Simulation summary

crystal; symmetry; case; method; remark; result
nickel monosilicide; Pnma, #62; Co-on-Ni substitution; r2SCAN; not checked against measurements; heat of solution of cobalt (references: bulk Co and bulk Ni) -0.03 eV
hafnium nitride; Fm3̄m, #225; Ti-on-Hf substitution; RPBE on r²SCAN geometries; not checked against measurements; heat of solution of titanium (references: bulk Ti and bulk Hf) -0.03 eV
molybdenum mononitride; Pnma, #62; Co-on-N substitution, rich limits from the elemental reference phases or the onset of spontaneous vacancy formation, neglecting secondary compound phases; PBEsol on r²SCAN geometries; "not checked against measurements; the perfect host can distort, which makes this less sure"; "solution energy of Co under Mo-rich conditions, relative to bulk Co 3.08 eV; solution energy of Co under N-rich conditions, relative to bulk Co 4.15 eV"
titanium carbide; Fm3̄m, #225; Au-on-C substitution, rich limits from the elemental reference phases or the onset of spontaneous vacancy formation, neglecting secondary compound phases; optB86b-vdW on r²SCAN geometries; not checked against measurements; "solution energy of Au under Ti-rich conditions, relative to bulk Au 3.94 eV; solution energy of Au under C-rich conditions, relative to bulk Au 4.80 eV"
amorphous Si₄O₅N₂ with one added Cu atom; -; total charge -1, EF halfway between the band edges, sample mean over cells with the metal at each cell's lowest-energy site; r²SCAN+rVV10 on r²SCAN geometries; "not checked against measurements; a learned potential made the glass"; "solution energy relative to bulk Cu 1.83 eV; solution energy with a gas-phase Cu atom as reference -2.31 eV"
amorphous Si2N2O; -; one triplet O2 molecule, at one cell's lowest site, centred 2.31 Å from the nearest atom of the undisturbed glass, closest contact O to O 2.48 Å; r²SCAN+rVV10; "not checked against measurements; a learned potential made the glass; the search can miss sites where the gas takes an electron or reacts"; "dissolution energy (referenced to the free gas, negative if favorable) 0.46 eV; vibrational zero-point contribution to the solution energy E_sol 0.05 eV"
amorphous InGaZnO4; -; one H2O molecule, at one cell's lowest site, centred 2.07 Å from the nearest atom of the undisturbed glass, closest contact H to O 1.62 Å; r²SCAN+rVV10; "not checked against measurements; a learned potential made the glass; for the intact gas, which may also react with the glass"; "dissolution energy (referenced to the free gas, negative if favorable) -0.94 eV; vibrational zero-point contribution to the solution energy E_sol 0.12 eV"
excess Cd atom dissolved in fluorosilicate glass (SiOF) at 7% F; -; total charge +2, EF halfway between the band edges, sample mean over cells with the metal at each cell's lowest-energy site; r2SCAN; "not checked against measurements; the glass is a bond-switching model"; "solution energy relative to bulk Cd 3.09 eV; solution energy with a gas-phase Cd atom as reference 2.02 eV"
amorphous Ru₇₂B₂₈ with one added Al atom; -; largest-void insertion with ionic relaxation, mean of the per-site values; r2SCAN; "not checked against measurements; a learned potential made the glass"; solution energy relative to bulk Al -0.36 eV
one additional Na atom in a low-density amorphous SiO₂ network; -; total charge +1, EF halfway between the band edges, sample mean over cells with the metal at each cell's lowest-energy site; r²SCAN+rVV10 on r²SCAN geometries; "not checked against measurements; the glass is a bond-switching model"; "solution energy relative to bulk Na -1.78 eV; solution energy with a gas-phase Na atom as reference -2.91 eV"
an extra Na atom in organosilicate glass (SiCOH) with one methyl group to three Si; -; charge 0, mean over cells' lowest sites; r²SCAN+rVV10 on r²SCAN geometries; "not checked against measurements; the glass is a bond-switching model"; "solution energy relative to bulk Na 0.68 eV; solution energy with a gas-phase Na atom as reference -0.45 eV"
NbN; P-6m2; Co on Nb's site, rich limits set by the pure elements or spontaneous vacancies, ignoring other compounds; optB86b-vdW on r²SCAN geometries; not checked against measurements; "solution energy of Co under Nb-rich conditions, relative to bulk Co 3.50 eV; solution energy of Co under N-rich conditions, relative to bulk Co 0.83 eV"
amorphous W₄N with one added Al atom; -; largest-void insertion with ionic relaxation, mean of the per-site values; PBEsol on r²SCAN geometries; "not checked against measurements; a learned potential made the glass"; solution energy relative to bulk Al 0.55 eV
amorphous Zn₂SiO₄ with one added Ru atom; -; total charge +1, EF halfway between the band edges, sample mean over cells with the metal at each cell's lowest-energy site; PBEsol on r²SCAN geometries; "not checked against measurements; a learned potential made the glass"; "solution energy relative to bulk Ru 2.38 eV; solution energy with a gas-phase Ru atom as reference -5.39 eV"
rhodium silicide; Pnma, #62; oxygen trapped by the rhodium vacancy, O coordinated by 3 Si, vacancy formation energy included, O from H₂O releasing H₂, removed Rh referenced to elemental Rh; r2SCAN; not checked against measurements; "solution energy E_sol excluding zero-point energy 2.75 eV; dissolution energy including zero-point vibrational energy 2.54 eV"
interstitial Sb solute atom in hydrogenated amorphous silicon carbonitride SiCN:H (39% H); -; total charge -1, EF halfway between the band edges, sample mean over cells with the metal at each cell's lowest-energy site; r²SCAN+rVV10 on r²SCAN geometries; "not checked against measurements; the glass is a bond-switching model"; "solution energy relative to bulk Sb 1.42 eV; solution energy with a gas-phase Sb atom as reference -1.37 eV"
extra Mo atom in amorphous SiOₓ with x = 1.5; -; total charge +2, EF halfway between the band edges, sample mean over cells with the metal at each cell's lowest-energy site; r²SCAN+rVV10 on r²SCAN geometries; "not checked against measurements; the glass is a bond-switching model; the glass settled further in some cells"; "solution energy relative to bulk Mo 6.03 eV; solution energy with a gas-phase Mo atom as reference 0.05 eV"
B- and P-doped silica glass with B:P:Si = 3:2:14 (simulated as Si₂₈B₆P₄O₇₅); -; one He atom, lowest-energy interstitial site of one cell, centre 3.15 Å from the nearest pristine host atom, shortest contact with the host He···O 3.16 Å; PBE0-D3(BJ) on r²SCAN+rVV10 geometries; "not checked against measurements; the glass is a bond-switching model"; dissolution energy (referenced to the free gas, negative if favorable) -0.06 eV
titanium monosilicide; Pnma, #62; nitrogen trapped by the silicon vacancy, N coordinated by 5 Ti, vacancy formation energy included, N from NH₃ releasing H₂, removed Si referenced to elemental Si; RPBE on rescaled r²SCAN geometries; not checked against measurements; "solution energy E_sol excluding zero-point energy 1.89 eV; energy of solution corrected for zero-point vibrations using r2SCAN frequencies 1.47 eV"
ruthenium aluminide; Pm3̄m, #221; Ge-on-Al substitution, rich limits from the elemental reference phases or the onset of spontaneous vacancy formation, neglecting secondary compound phases; PBEsol on r²SCAN geometries; not checked against measurements; "solution energy of Ge under Ru-rich conditions, relative to bulk Ge -0.99 eV; solution energy of Ge under Al-rich conditions, relative to bulk Ge 0.27 eV"
amorphous Ru₈₀P₂₀ with one added Mo atom; -; largest-void insertion with ionic relaxation, mean of the per-site values; PBEsol on r²SCAN geometries; "not checked against measurements; a learned potential made the glass"; "solution energy relative to bulk Mo 0.22 eV; solution energy at the transition state of the lowest-barrier hop (bulk Mo reference) 1.82 eV"
molybdenum monocarbide; P6̄m2, #187; Cu-on-C substitution, rich limits from the elemental reference phases or the onset of spontaneous vacancy formation, neglecting secondary compound phases; r2SCAN; not checked against measurements; "solution energy of Cu under Mo-rich conditions, relative to bulk Cu 5.22 eV; solution energy of Cu under C-rich conditions, relative to bulk Cu 5.65 eV"
tantalum disilicide; P6₂22, #180; Cu interstitial; RPBE on r²SCAN geometries; not checked against measurements; solution energy of Cu relative to bulk Cu 2.60 eV
amorphous organosilica (SiCOH) with a quarter of its siloxane linkages replaced by Si-CH₂-Si (represented by Si₃₂C₁₆O₄₈H₃₂); -; one CO2 molecule, lowest-energy interstitial site of one cell, centre 2.76 Å from the nearest pristine host atom, shortest contact with the host O···H 2.62 Å; PBE0-D3(BJ) on r²SCAN+rVV10 geometries; "not checked against measurements; the glass is a bond-switching model"; dissolution energy (referenced to the free gas, negative if favorable) -0.41 eV
amorphous ZrO₂ with one added Zn atom; -; total charge +2, EF halfway between the band edges, sample mean over cells with the metal at each cell's lowest-energy site; DD-PBE0 on r²SCAN geometries; "not checked against measurements; a learned potential made the glass"; solution energy with a gas-phase Zn atom as reference -2.62 eV
densified form of amorphous SiO₂; -; one Cl2 molecule, lowest-energy interstitial site of one cell, centre 2.53 Å from the nearest pristine host atom, shortest contact with the host Cl···O 2.89 Å; r²SCAN on r²SCAN+rVV10 geometries; "not checked against measurements; the glass is a bond-switching model; for the intact gas, which may also react with the glass"; dissolution energy (referenced to the free gas, negative if favorable) 0.29 eV
extra Cu atom in amorphous SiOₓ with x = 1.75; -; charge state 0, averaged over the lowest-energy site in each cell; HSE06 on r²SCAN geometries; "not checked against measurements; the glass is a bond-switching model"; solution energy with a gas-phase Cu atom as reference -0.05 eV
porous methylated silica glass (SiCOH) containing two CH3 groups per three Si (modeled by Si₂₇C₁₈O₄₅H₅₄); -; one Ne atom, lowest-energy interstitial site of one cell, centre 2.46 Å from the nearest pristine host atom, shortest contact with the host Ne···H 2.54 Å; rev-vdW-DF2 on r²SCAN+rVV10 geometries; "not checked against measurements; the glass is a bond-switching model"; dissolution energy (referenced to the free gas, negative if favorable) -0.08 eV
FSG (SiOF) with 7 at.% F (modeled as Si₃₆F₈O₆₈); -; one NO molecule, lowest-energy interstitial site of one cell, centre 2.95 Å from the nearest pristine host atom, shortest contact with the host N···O 2.88 Å; r²SCAN on r²SCAN+rVV10 geometries; "not checked against measurements; the glass is a bond-switching model; the search can miss sites where the gas takes an electron or reacts"; dissolution energy (referenced to the free gas, negative if favorable) -0.10 eV
tantalum hemicarbide; P3̄m1, #164; Ni-on-C substitution, rich limits from the elemental reference phases or the onset of spontaneous vacancy formation, neglecting secondary compound phases; PBEsol on r²SCAN geometries; not checked against measurements; "solution energy of Ni under Ta-rich conditions, relative to bulk Ni 3.31 eV; solution energy of Ni under C-rich conditions, relative to bulk Ni 5.31 eV"
rhodium aluminide; Pm3̄m, #221; boron trapped by the aluminum vacancy, B coordinated by 4 Rh and 1 Al, vacancy formation energy included, B from B₂H₆ releasing H₂, removed Al referenced to elemental Al; PBEsol on rescaled r²SCAN geometries; not checked against measurements; "solution energy E_sol excluding zero-point energy 3.06 eV; energy of solution corrected for zero-point vibrations using r2SCAN frequencies 2.70 eV"
an extra La atom in hydrogenated amorphous silicon carbide (SiC:H) with 42% H; -; charge 0, mean over cells' lowest sites; HSE06 on r²SCAN geometries; "not checked against measurements; the glass is a bond-switching model; charge or spin leaves the guest in some cells; the glass settled further in some cells"; solution energy with a gas-phase La atom as reference -2.81 eV